Calculated properties

| crystal | space group | system | theory | remark | photon energy at α = 1 × 10⁴ cm⁻¹ [eV] |
|---|---|---|---|---|---|
| Bi2OCl2F2 | #2 | gap: HSE06, wavelength: 589, thickness: 500 | r2SCAN+rVV10 with independent particles and HSE06's gap, where absorption reaches 1 per μm | by direct transitions alone, 0.39 eV above the indirect gap | 4.99 |
| InLa2Se4Cl | #55 | gap: HSE06, wavelength: 589, thickness: 500 | r2SCAN+rVV10 with independent particles and HSE06's gap, where absorption reaches 1 per μm | by direct transitions alone, 0.25 eV above the indirect gap | 1.83 |
| NaBO2 | #167 | gap: HSE06, wavelength: 589, thickness: 500 | r2SCAN with independent particles and HSE06's gap, where absorption reaches 1 per μm | 0.88 eV above the gap | 6.91 |
| CoSr2H5 | #129 | gap: HSE06, wavelength: 589, thickness: 500 | r2SCAN with independent particles and HSE06's gap, where absorption reaches 1 per μm | by direct transitions alone, 0.20 eV above the indirect gap | 1.24 |
| rock-salt SrTe | #225 | gap: own, wavelength: 450, thickness: 500 | r2SCAN with independent particles and r2SCAN's gap, where absorption reaches 1 per μm | by direct transitions alone, 0.74 eV above the indirect gap | 2.91 |
| LiSbS2 | Pnma | gap: HSE06, wavelength: 589, thickness: 500 | r2SCAN+D4 with independent particles and HSE06's gap, where absorption reaches 1 per μm | - | 2.47 |
| tetragonal BiOI | P4/nmm | gap: HSE06, wavelength: 589, thickness: 500 | r2SCAN+rVV10 with independent particles and HSE06's gap, where absorption reaches 1 per μm | by direct transitions alone, 0.52 eV above the indirect gap | 2.85 |
| NiK2I6 | #128 | gap: HSE06, wavelength: 589, thickness: 500 | r2SCAN+rVV10 with independent particles and HSE06's gap, where absorption reaches 1 per μm | by direct transitions alone, 0.28 eV above the indirect gap | 0.74 |
| SnLi2Rb2O4 | #2 | gap: G0W0, wavelength: 589, thickness: 500 | r2SCAN with independent particles and G0W0's gap, where absorption reaches 1 per μm | - | 5.41 |
| Mo2TlCs3O8 | #164 | gap: HSE06, wavelength: 589, thickness: 500 | r2SCAN with independent particles and HSE06's gap, where absorption reaches 1 per μm | by direct transitions alone, 0.08 eV above the indirect gap | 5.73 |
| Ag4AsO4Cl | #4 | gap: HSE06, wavelength: 589, thickness: 500 | r2SCAN+rVV10 with independent particles and HSE06's gap, where absorption reaches 1 per μm | by direct transitions alone, 0.32 eV above the indirect gap | 1.99 |
| AlLiSeBr2 | #9 | gap: HSE06, wavelength: 589, thickness: 500 | r2SCAN with independent particles and HSE06's gap, where absorption reaches 1 per μm | - | 4.79 |
| Pt3Th3Sb4 | #220 | gap: HSE06, wavelength: 589, thickness: 500 | r2SCAN+rVV10 with independent particles and HSE06's gap, where absorption reaches 1 per μm | by direct transitions alone, 0.24 eV above the indirect gap | 1.58 |
| Ba2SbBSe5 | C2 | gap: HSE06, wavelength: 589, thickness: 500 | r2SCAN+rVV10 with independent particles and HSE06's gap, where absorption reaches 1 per μm | by direct transitions alone, 0.34 eV above the indirect gap | 2.55 |
| Pa2O4S | #166 | gap: HSE06, wavelength: 589, thickness: 500 | r2SCAN with independent particles and HSE06's gap, where absorption reaches 1 per μm | by direct transitions alone, 0.19 eV above the indirect gap | 2.56 |
| ZnNH | #9 | gap: G0W0, wavelength: 589, thickness: 500 | r2SCAN with independent particles and G0W0's gap, where absorption reaches 1 per μm | - | 2.53 |
| Ti2SiO5 | #141 | gap: HSE06, wavelength: 589, thickness: 500 | r2SCAN with independent particles and HSE06's gap, where absorption reaches 1 per μm | - | 2.37 |
| Bi2Si2O7 | #2 | gap: HSE06, wavelength: 589, thickness: 500 | r2SCAN with independent particles and HSE06's gap, where absorption reaches 1 per μm | by direct transitions alone, 0.25 eV above the indirect gap | 5.11 |
| MgNaP | #62 | gap: HSE06, wavelength: 400, thickness: 500 | r2SCAN with independent particles and HSE06's gap, where absorption reaches 1 per μm | - | 2.61 |
| Mg2CoH5 | I4mm | gap: HSE06, wavelength: 589, thickness: 500 | r2SCAN with independent particles and HSE06's gap, where absorption reaches 1 per μm | by direct transitions alone, 1.62 eV above the indirect gap | 2.65 |
| orthorhombic SnSrO3 | #62 | gap: G0W0, wavelength: 589, thickness: 500 | r2SCAN+rVV10 with independent particles and G0W0's gap, where absorption reaches 1 per μm | by direct transitions alone, 0.52 eV above the indirect gap | 4.72 |
| CaLiP | #129 | gap: own, wavelength: 589, thickness: 500 | r2SCAN with independent particles and LAK's gap, where absorption reaches 1 per μm | by direct transitions alone, 0.04 eV above the indirect gap | 1.74 |
| Ca3In2As4 | Pnnm | gap: G0W0, wavelength: 589, thickness: 500 | r2SCAN with independent particles and G0W0's gap, where absorption reaches 1 per μm | - | 1.24 |
| Lu2TlAsSe2 | #164 | gap: HSE06, wavelength: 589, thickness: 500 | r2SCAN with independent particles and HSE06's gap, where absorption reaches 1 per μm | by direct transitions alone, 1.46 eV above the indirect gap | 2.21 |
| Pb2InBr5 | I4/mcm | gap: HSE06, wavelength: 589, thickness: 500 | r2SCAN+rVV10 with independent particles and HSE06's gap, where absorption reaches 1 per μm | by direct transitions alone, 0.12 eV above the indirect gap | 3.40 |
| Cs2KAlAs2 | Ibam | gap: HSE06, wavelength: 589, thickness: 500 | r2SCAN+rVV10 with independent particles and HSE06's gap, where absorption reaches 1 per μm | - | 1.98 |
| K3AuN6 | #164 | gap: HSE06, wavelength: 589, thickness: 500 | r2SCAN+rVV10 with independent particles and HSE06's gap, where absorption reaches 1 per μm | by direct transitions alone, 0.19 eV above the indirect gap | 3.02 |
| InAl4P5 | R3m | gap: HSE06, wavelength: 589, thickness: 500 | r2SCAN with independent particles and HSE06's gap, where absorption reaches 1 per μm | by direct transitions alone, 1.32 eV above the indirect gap | 3.10 |
| Sn2Sb2Te5 | #164 | gap: HSE06, wavelength: 589, thickness: 500 | r2SCAN+rVV10 with independent particles and HSE06's gap, where absorption reaches 1 per μm | - | 0.54 |
| Ca2RhNbO6 | P21/c | gap: HSE06, wavelength: 589, thickness: 500 | r2SCAN with independent particles and HSE06's gap, where absorption reaches 1 per μm | - | 1.51 |
| ScLaSe3 | #62 | gap: HSE06, wavelength: 589, thickness: 500 | r2SCAN+rVV10 with independent particles and HSE06's gap, where absorption reaches 1 per μm | - | 2.41 |
| Co3As2O6 | #217 | gap: HSE06, wavelength: 589, thickness: 500 | r2SCAN+U with independent particles and HSE06's gap, where absorption reaches 1 per μm | - | 3.86 |